First-principles data

| Crystal | Symmetry | Method | Average volume per atom [A^3/atom] |
|---|---|---|---|
| Sr2WReO6 | Fm-3m, no. 225 | PBEsol | 12.5 |